crystal; case; theory; remark; result
O on N's site with added H near the interface of Al2O3 on GaN(0001); distance from interface 1 4.1 Å, within GaN, (0001) Ga-face in contact with Al2O3; HISS; "one site in one model; a metastable level in HSE06; the passivant doesn't stay bonded at the defect; the same calculation in HSE06 missed its lab check"; transition level above valence band of GaN (+1/0) 1.55 eV
near-interface V_Ga at HfO2/GaN(0001); depth 6.1 Å in GaN, interface 1 = Ga-polar (0001) GaN meeting HfO2, 4 N nearest neighbours; HISS; "one site in one model; the defect moves or rebonds away from this site; the same calculation in HSE06 missed its lab check"; transition level above valence band of GaN (+3/0) 1.34 eV
interstitial H atom near the interface of SiO2 with GaN(1-100); within amorphous SiO2, 2.9 Å off interface 2, attached to 1 O in charge state q = +1, to 2 Ga in charge state q = -1; r²SCAN; "one site in one model; a metastable level in HSE06; its depth differs with its charge; the same calculation in HSE06 missed its lab check"; transition level above valence band of GaN (0/-1) 1.70 eV
S-substituted N dangling bond with two Si back-bonds near the Si3N4/polar GaN interfaces; 2.7 Å into amorphous Si3N4 from interface 1 (Ga face, (0001), of GaN); HSE06; "one site in one model; this method missed its lab check"; transition level above valence band of GaN (+2/0) 1.08 eV
N vacancy close to the GaN(0001)/Al2SiO5 interface; distance from interface 1 1.5 Å, within GaN, (0001) Ga-face in contact with Al2SiO5; HSE06; "one site in one model; one charge is only metastable; the defect moves or rebonds away from this site; this method missed its lab check"; transition level above valence band of GaN (+1/0) 3.44 eV
Ga vacancy near the pseudomorphic Al0.25Ga0.75N/GaN(0001) interface; 1.6 Å deep on the Al0.25Ga0.75N side of interface 1 with Ga-polar (0001) GaN, 4 N neighbours; TASK; "one site in one model; the defect moves or rebonds away from this site; the same calculation in HSE06 missed its lab check"; transition level above valence band of GaN (+3/0) 0.12 eV